Calculated properties

Calculations on ordered Sn$_{0.0625}$Si$_{0.3125}$Ge$_{0.625}$ [Imm2, No. 44] with DFT-LDA (remark: doubtful: it includes the strain energy of another functional's geometry) yield a ΔH$_{mix}$ relative to Sn$_3$Ge$_5$ (Amm2) and Si$_3$Ge$_5$ (Amm2) of 18.20 meV per atom.